DFT results

Calculations on near-interfacial Si-site C in the SiO2/4H-SiC(1-100) system (2.0 Å into the 4H-SiC from interface 1, at a site bonded to 4 C) with HISS (remark: one site in one model; one charge is only metastable; the same calculation in HSE06 missed its lab check) yield a transition level above valence band of 4H-SiC (-1/-2) of 4.02 eV.